First-principles data

amorphous SiO₂ with 4.1 OH/nm², reaction [C2H3O2]* + RuCpEt(CO)2 → [C2H3O2]Ru(C5H5)Et(CO)* + CO (RuCpEt(CO)2 = dicarbonyl(cyclopentadienyl)(ethyl)ruthenium) at a full inhibitor layer of acetic acid (bound by AcOH + OH* → C2H3O2* + H2O; 3.4 per nm²), less one molecule per cell,, 1.45 nm² cell; optB88-vdW//r²SCAN+rVV10 (remark: not checked against measurements; one patch of a glass that a learned potential made; the slab has a lower form); reaction energy before product desorption, relative to the separated reactants 0.81 eV; overall reaction energy, separated reactants to separated products 1.11 eV
Cu(111) (clean surface), reaction [C4H11O3Si]H* + HfCp(NMe2)3 → [C4H11O3Si]Hf(C5H5)(NMe2)2* + HNMe2 (HfCp(NMe2)3 = (cyclopentadienyl)tris(dimethylamido)hafnium) at a full inhibitor layer of butyltrihydroxysilane (bound by Si(nBu)(OH)3 → SiC4H11O3* + ½ H2; 5.4 per nm²), less one molecule per cell,, 1.48 nm² cell, gas at 10 Pa; transition-state theory on r²SCAN+rVV10 (remark: not checked against measurements; from a constrained structure, not a true saddle; the reference layer relaxed to a lower form; with estimated vibrations); Arrhenius activation energy for reaction from the adsorbed state (250 °C) 2.61 eV; lg(A/s⁻¹) for the forward reaction of the adsorbed reactant, T = 250 °C 12.7; log10 of the rate constant from the adsorbed state in s⁻¹ at 250 °C -12.4; log10 of the reactive sticking probability at 250 °C -27.0
clean (100) surface of TiN, reaction Mo(CO)6 → Mo(CO)5* + CO* at a full inhibitor layer of 3-hexyne (bound by hexyne → C6H9* + ½ H2; 2.8 per nm²), 1.78 nm² cell, gas at 10 Pa; transition-state theory on rev-vdW-DF2//r²SCAN+rVV10 (remark: not checked against measurements; from a constrained structure, not a true saddle; its electronic state is in doubt; the product can fall back, so it assumes a further step that takes 1 s; with estimated vibrations); log10 of the site-normalized net reaction rate in s⁻¹ at 150 °C, with competing channels neglected -20.2; log10 of the site-normalized net reaction rate in s⁻¹ at 250 °C, with competing channels neglected -19.4; log10 of the site-normalized net reaction rate in s⁻¹ at 350 °C, with competing channels neglected -18.8
OH/H-terminated Si₀.₅Ge₀.₅(100) (Si-OH and Ge-H on every dimer, alternating from side to side along the row), reaction O-H* + HfCl4 → O-HfCl3* + HCl at a full inhibitor layer of (dimethylamino)trimethylsilane (bound by SiMe3(NMe2) + H* → SiC3H9* + C2H7N; 3.3 per nm²), less one molecule per cell,, 1.22 nm² cell; r²SCAN+rVV10 (remark: one random arrangement of the alloy); reacting H-Cl distance at the transition state 1.39 angstrom; reacting Hf-O distance at the transition state 2.00 angstrom; reacting O-H distance at the transition state 1.49 angstrom; reacting Hf-Cl distance at the transition state 2.74 angstrom
chlorinated monoclinic HfO2(-111), with 2.3 terminal Cl and 6.9 bridging Cl per nm², reaction Cl* + MoO2Cl2 → MoO2Cl3* (bound by one of its O in the place of that Cl), 1.31 nm² cell; rev-vdW-DF2//r²SCAN+rVV10 (remark: r2SCAN+rVV10 missed its lab check on barriers; includes the strain of a crowded layer); barrier height measured from the adsorbed state 0.66 eV; transition-state level, with the zero of energy at the separated reactants 0.28 eV
bare Mo(110), reaction Mo(CO)6 → Mo(CO)5* + CO* at a full inhibitor layer of butanethiol (bound by BuSH → C4H9S* + ½ H2; 5.9 per nm²), 1.54 nm² cell; r²SCAN+rVV10 (remark: not checked against measurements; a higher saddle may lie on the way; the inhibitors move aside, over an unknown barrier; the top is only an upper limit; the top may be a constrained point on the way into the layer); transition-state level, with the zero of energy at the separated reactants 1.32 eV; transition-state energy difference between the inhibited and uninhibited surfaces (inhibited − uninhibited, each at its best site) 6.63 eV
Co(0001) (clean surface), reaction MoCl5 → MoCl4* + Cl* at a full inhibitor layer of butanal (bound by butanal → C4H7O* + ½ H2; 6.1 per nm²), 1.47 nm² cell, gas at 10 Pa; transition-state theory on r²SCAN+rVV10 (remark: not checked against measurements; a product has no bond to the surface, and might desorb; an unconfirmed saddle; the adsorbed precursor is ionized, so this holds only at about one per cell; the inhibitors move aside, over an unknown barrier; the product can fall back, so it assumes a further step that takes 1 s; with estimated vibrations); log10 of the site-normalized net reaction rate in s⁻¹ at 250 °C, with competing channels neglected -10.8; log10 of the site-normalized net reaction rate in s⁻¹ at 400 °C, with competing channels neglected -8.9; log10 of the site-normalized net reaction rate in s⁻¹ at 550 °C, with competing channels neglected -9.6
Ge(100)-(2×1), with one H on each dimer atom, reaction Ru(tmm)(CO)3 → Ru(tmm)(CO)2* + CO (Ru(tmm)(CO)3 = tricarbonyl(trimethylenemethane)ruthenium), 1.28 nm² cell; rev-vdW-DF2//r²SCAN+rVV10 (remark: not checked against measurements); reaction energy before product desorption, relative to the separated reactants 0.46 eV; overall reaction energy, separated reactants to separated products 0.56 eV; product desorption energy 0.09 eV
W(110) (clean surface), reaction [C4H9S]* + AlCl3 → Cl* + [C4H9S]AlCl2* at a full inhibitor layer of butanethiol (bound by BuSH → C4H9S* + ½ H2; 6.1 per nm²), 1.48 nm² cell, gas at 10 Pa; transition-state theory on optB88-vdW//r²SCAN+rVV10 (remark: not checked against measurements; from a constrained structure, not a true saddle; other bonds change too; the top may be a constrained point on the way into the layer; with estimated vibrations); log10 of the site-normalized net reaction rate in s⁻¹ at 150 °C, with competing channels neglected -29.7; log10 of the site-normalized net reaction rate in s⁻¹ at 250 °C, with competing channels neglected -23.9; log10 of the site-normalized net reaction rate in s⁻¹ at 350 °C, with competing channels neglected -19.9
amorphous RuO₂ film on Ru(0001) bearing 3.8 OH/nm² (model of the native oxide on Ru), reaction O-H* + hexyne → O-(hexyne·H)* (hexyne = 3-hexyne), 1.57 nm² cell; rev-vdW-DF2//r²SCAN+rVV10 (remark: r2SCAN+rVV10 missed its lab check on barriers; a structure isn't fully relaxed; its electronic state is in doubt; one patch of a glass that a learned potential made; other bonds change too; the path was followed in a higher electronic state); barrier height measured from the adsorbed state 1.44 eV; transition-state level, with the zero of energy at the separated reactants 0.43 eV; largest barrier from a minimum on the path itself 1.65 eV
Si(100)-2×1 fully covered by H–Si–Si–NH₂ dimers with the same orientation along the row, reaction [C4H9S]* + Ru(EtCp)2 → EtCp* + [C4H9S]Ru(EtCp) (Ru(EtCp)2 = bis(ethylcyclopentadienyl)ruthenium) at a full inhibitor layer of butanethiol (bound by BuSH + NH2* → C4H9S* + NH3; 3.4 per nm²), less one molecule per cell,, 1.18 nm² cell, gas at 10 Pa; transition-state theory on HSE06-D3(BJ)//r²SCAN+rVV10 (remark: not checked against measurements; a higher saddle may lie on the way; crowded by its periodic images; from a constrained structure, not a true saddle; with estimated vibrations); log10 of the site-normalized net reaction rate in s⁻¹ at 150 °C, with competing channels neglected -38.2; log10 of the site-normalized net reaction rate in s⁻¹ at 250 °C, with competing channels neglected -31.5; log10 of the site-normalized net reaction rate in s⁻¹ at 350 °C, with competing channels neglected -27.0
bare TaN(100), cubic phase, distorted, tetrakis(dimethylamido)hafnium adsorbed on a full inhibitor layer of bis(dimethylamino)dimethylsilane (bound by SiMe2(NMe2)2 → SiC4H12N* + C2H6N*; 1.3 per nm²), 1.54 nm² cell, gas at 10 Pa; transition-state theory on optB88-vdW//r²SCAN+rVV10 (remark: not checked against measurements; its electronic state is in doubt; the ideal slab's distortion is peculiar to this cell; with estimated vibrations); log10(equilibrium coverage) of the molecularly adsorbed species at 250 °C, as a fraction of sites and with reactions neglected -6.1
amorphous InGaZnO4 with 6.9 OH per nm², methoxo(methyl)bis(methylcyclopentadienyl)hafnium adsorbed, 1.16 nm² cell; r²SCAN+rVV10 (remark: not checked against measurements; one patch of a glass that a learned potential made; the slab has a lower form); E_ads of the molecule (negative = bound) -1.65 eV
Ru(0001) (clean surface), reaction CoCp2 → C10H9Co* + H* (by C-H scission; CoCp2 = bis(cyclopentadienyl)cobalt) at a full inhibitor layer of (dimethylamino)trimethylsilane (bound by SiMe3(NMe2) → SiC5H14N* + ½ H2; 1.9 per nm²), 1.57 nm² cell, gas at 10 Pa; transition-state theory on optB88-vdW//r²SCAN+rVV10 (remark: not checked against measurements; an unconfirmed saddle; assumes that the H is carried off; the inhibitors move aside, over an unknown barrier; with estimated vibrations); log10 of the site-normalized net reaction rate in s⁻¹ at 150 °C, with competing channels neglected 1.7; log10 of the site-normalized net reaction rate in s⁻¹ at 250 °C, with competing channels neglected 1.2; log10 of the site-normalized net reaction rate in s⁻¹ at 350 °C, with competing channels neglected 0.9
bare C54-phase TiSi₂(001), reaction C5H4N* + H2O → pyridine + OH* at a full inhibitor layer of pyridine (bound by pyridine → C5H4N* + H*; 3.8 per nm²), 1.57 nm² cell, gas at 10 Pa; transition-state theory on r²SCAN+rVV10 (remark: this method missed its lab check on layers' densities and losses; the slab has a lower form); Arrhenius activation energy for reaction from the adsorbed state (250 °C) 0.68 eV; lg(A/s⁻¹) for the forward reaction of the adsorbed reactant, T = 250 °C 13.4; log10 of the rate constant from the adsorbed state in s⁻¹ at 250 °C 6.8; log10 of the reactive sticking probability at 250 °C -6.2
non-crystalline Si₃N₄ with 4.3 surface NH₂ and 4.3 surface NH per square nanometer, reaction N-[C6H12BO2]* + Hf(NMe2)4 → N-Hf(NMe2)3* + [C6H12BO2]NMe2 (Hf(NMe2)4 = tetrakis(dimethylamido)hafnium) at a full inhibitor layer of pinacolborane (bound by HBpin + H* → BC6H12O2* + H2; 1.7 per nm²), 1.16 nm² cell; r²SCAN+rVV10 (remark: not checked against measurements; its edge-sharing tetrahedra may be unusually reactive; one patch of a glass that a learned potential made; the slab has a lower form); transition-state level, with the zero of energy at the separated reactants 1.15 eV; barrier height measured from the adsorbed state 2.00 eV; reaction energy before product desorption, relative to the separated reactants 0.43 eV; overall reaction energy, separated reactants to separated products -0.38 eV
product state of O-H* + Ru(EtCp)(dmpd) → O-Ru(EtCp)* + Hdmpd on a-Ta₂O₅ at 4.7 OH nm⁻², reaction Ru(EtCp)* + H2 → RuH(EtCp)* + H* (with that H on an atom that held the fragment), 1.27 nm² cell, gas at 10 Pa; transition-state theory on r²SCAN+rVV10 (remark: not checked against measurements; a bond of the adsorbed molecule is much longer than in the gas; one patch of a glass that a learned potential made; the precursor's own reaction is doubtful; the product can fall back, so it assumes a further step that takes 1 s; the slab has a lower form); log10 of the site-normalized net reaction rate in s⁻¹ at 150 °C, with competing channels neglected -12.8; log10 of the site-normalized net reaction rate in s⁻¹ at 250 °C, with competing channels neglected -12.4; log10 of the site-normalized net reaction rate in s⁻¹ at 350 °C, with competing channels neglected -12.1; log10 of the site-normalized net reaction rate in s⁻¹ at 450 °C, with competing channels neglected -11.9
w-CoO(0001) with a bridging OH density of 5.7 × 10¹⁴ cm⁻² (Co native oxide model), reaction [C4H9O3P]* + MoCl5 → Cl* + [C4H9O3P]MoCl4* at a full inhibitor layer of butylphosphonic acid (bound by BuPO3H2 → PC4H10O3* + H*; 2.8 per nm²), less one molecule per cell,, 1.40 nm² cell; rev-vdW-DF2//r²SCAN+rVV10 (remark: not checked against measurements; a lower path may exist; from a constrained structure, not a true saddle; its electronic state is in doubt; the reference layer relaxed to a lower form; the top may be a constrained point on the way into the layer; this method nearly closes the oxide's gap); transition-state level, with the zero of energy at the separated reactants -0.52 eV
a-WO₃ with 4.1 OH/nm² (W native oxide model), reaction O-H* + MoCl5 → O-MoCl4* + HCl at a full inhibitor layer of 3-hexyne (bound by hexyne + H* → C6H11*; 2.7 per nm²), less one molecule per cell,, 1.46 nm² cell; HSE06-D3(BJ)//r²SCAN+rVV10 (remark: not checked against measurements; one patch of a glass that a learned potential made); overall reaction energy, separated reactants to separated products 0.27 eV
OH-terminated a-MoO₃ (4.1 OH/nm²) as a model for molybdenum native oxide, reaction Hf(NMe2)4 → Hf(NMe2)3* + NMe2* (Hf(NMe2)4 = tetrakis(dimethylamido)hafnium) at a full inhibitor layer of pyridine (bound by pyridine → C5H4N* + H*; 2.0 per nm²), 1.46 nm² cell; optB88-vdW//r²SCAN+rVV10 (remark: not checked against measurements; a structure isn't fully relaxed; a surface atom is drawn up, over an unknown barrier; one patch of a glass that a learned potential made); reaction energy before product desorption, relative to the separated reactants -2.01 eV
amorphous Al₂O₃ with 7.2 OH/nm², reaction O-H* + MoO2(acac)2 → O-MoO2(acac)* + Hacac (MoO2(acac)2 = bis(acetylacetonato)dioxomolybdenum) at a full inhibitor layer of acetylacetone (enol) (bound by Hacac + OH* → C5H7O2* + H2O; 3.6 per nm²), less one molecule per cell,, 1.11 nm² cell, gas at 10 Pa; transition-state theory on HSE06-D3(BJ)//r²SCAN+rVV10 (remark: not checked against measurements; crowded by its periodic images; from a constrained structure, not a true saddle; one patch of a glass that a learned potential made; the inhibitors move aside, over an unknown barrier; the slab has a lower form; the top may be a constrained point on the way into the layer; with estimated vibrations); log10 of the site-normalized net reaction rate in s⁻¹ at 150 °C, with competing channels neglected -6.2; log10 of the site-normalized net reaction rate in s⁻¹ at 250 °C, with competing channels neglected -5.9; log10 of the site-normalized net reaction rate in s⁻¹ at 350 °C, with competing channels neglected -5.7